Calculated properties

| Crystal | Symmetry | System | Theory | Remark | Result |
|---|---|---|---|---|---|
| orthorhombic O9 Sr1 V3 | No. 20 | (010) surface plane | r2SCAN | with the NH3 split | NH₃ adsorption energy at a metal or metalloid cation site -1.07 eV; E_ads(H₂O) − E_ads(NH₃) on a metal or metalloid ion 0.22 eV |
| Ti8Nb3SbO26 | P2/m | (001) surface | r2SCAN | - | NH₃ adsorption energy at a metal or metalloid cation site -1.10 eV |